DFT results

Q: What does r2SCAN meta-GGA give for a free-standing 0.8 nm diameter [110] nanowire of TaAs (I41md) (14 atoms per repeat, as Ta7As7) (remark: partly reconstructed from the ideal cut)?
A: The average change in bond distances from the unrelaxed bulk cut to the optimized geometry is 12.7 % and the largest center-to-center distance between atoms across the nanowire is 7.6 Å.

Q: What does r2SCAN meta-GGA give for 1/2[110](001) slip in aluminum nitride (F-43m) (slip between atomic layers separated by 1.09 Å) (remark: not checked against measurements)?
A: The unstable stacking energy, atoms relaxed only perpendicular to the fault plane is 5510 mJ/m², the normalised shear displacement at the peak of the γ-line, out-of-plane relaxation only is 0.5 and the peak restoring shear stress from the GSFE curve, normal-only relaxation is 57.29 GPa.

Q: What does ωB97M(2)//PBE0-D3(BJ) give for the gas-phase reaction IrCp(CO)2 → Ir(CO)2 + Cp (remark: not checked against measurements; far from the other functionals; spin-orbit coupling is treated only roughly)?
A: The BDE at 298 K is 431.4 kJ mol⁻¹.

Q: What does r2SCAN+rVV10 give for Zr-doped polar orthorhombic (Pca2_1) HfO2 with Zr on 50% of cation sites, the dopants filling adjacent cation planes normal to the polar phase's c axis in turn (Hf16Zr16O64 periodic cell, no epitaxial constraint, relaxed lattice)?
A: The cell volume divided by the number of cation sites is 33.49 Å^3 and the average anion off-centring along the polar direction, relative to the fluorite sites is 0.287 Å.

Task: estimate the rev-vdW-DF2 result for the elementary step *Al(CH3CH(CH2)CH3)3Cl → *Al(CH3CH(CH2)CH3)3 + *Cl over the Al-terminated RuAl (100) facet (remark: this method missed its lab check).
Answer: barrier height from the adsorbed reactant to the transition state 0.85 eV

Task: estimate the rev-vdW-DF2//r2SCAN+rVV10 result for the reaction C6H6N* + H2O → aniline + OH* at a full inhibitor layer of aniline (bound by aniline + OH* → C6H6N* + H2O; 2.7 per nm²) on amorphous TiO2 with 4.1 OH per nm² (1.46 nm² cell) (remark: r2SCAN+rVV10 missed its lab check on layers' densities and losses; one patch of a glass that a learned potential made).
Answer: reaction energy from the separated reactants to the adsorbed products -0.94 eV, ΔE, separated reactants → separated products -0.18 eV and desorption energy of the gaseous by-product 0.76 eV

Task: estimate the r2SCAN + Landauer transport result for S at the Σ5 (310)[001] symmetric tilt grain boundary in bcc Mo (interstitial, 6.37 solute atoms per nm²) (remark: this method missed its lab check on pure metals' clean boundaries; the solute changed the boundary's structure; may not be converged).
Answer: solute-induced increase in specific grain boundary resistance 0.754 fΩ m², specific resistance (resistance × area) 1.42 fΩ m², mean electron reflection probability 63.6 % and ballistic Landauer conductance per unit area 0.4472 ×10¹⁵ S/m²

Task: estimate the r2SCAN meta-GGA result for Mg segregated at the Σ7 (21-30)[0001] symmetric tilt grain boundary in hcp Ru (0.61 nm² per solute atom) (remark: not checked against measurements; the host has moments that may be an artifact).
Answer: surface segregation energy from a substitutional site in bulk Ru, solute at its most stable site on either fracture surface (negative if bound) -2.32 eV